We ran r2SCAN+rVV10 on the reaction GaCl3 → GaCl2* + Cl* on amorphous HfO2 with 6.7 OH per 100 Å² of surface (1.19 nm² surface unit cell) (remark: one patch of a glass that a learned potential made; other bonds change too) and found that its length of the new Ga-O bond in the product is 1.86 Å and its length of the new Cl-Hf bond in the product is 2.52 Å.